* YScInN3 (P3m1), (11-20) surface, 6.7 Å film: PBE electron affinity χ 2.9 eV
* WSeTe (No. 186), isolated sheet, 4 layers: PBE+D3(BJ) (remark: doubtful) electron work function 3.1 eV
* bcc indium, (111)-oriented surface, 5.5 Å film: LDA (remark: doubtful: it includes the strain energy of another functional's geometry) surface formation energy 0.5 J m-2 [expt.: In (I4/mmm): mean surface energy 0.63 J/m² (generally measured just below the melting point)]
* Pb2HfZrS6 (Pmc21): HSE03 (remark: doubtful: it includes the strain energy of another functional's geometry) ΔH_mix relative to PbZrS₃ (Pnma) and PbHfS₃ (Pnma) 0.377 meV per atom
* BaCa₃Zn₂N₄ (No. 38), C-for-N substitution (site 2 of 4), 1 in 12: LDA (remark: doubtful: the moment doesn't fit the electron count, so bands are partly filled on this k-mesh) net μ_spin per cell 0.505 μB, largest on-site spin moment 0.093 μB
* Y₃As₂P (No. 71): MACE-MPA-0 (machine-learned potential) transverse elastic wave velocity in the polycrystal 3.219 km s⁻¹, θD^el 367.0 K
* Ge5Si3C2 (R3m), (11-20) surface, 7.2 Å film: PBE+D3 calculated bandgap 0.0 eV
* ZnCd₂Se₂Te (No. 156), Bi-for-Se substitution (next to 4 Cd), 25% Bi: PBE calculated E_gap (HOMO-LUMO) 0.000 eV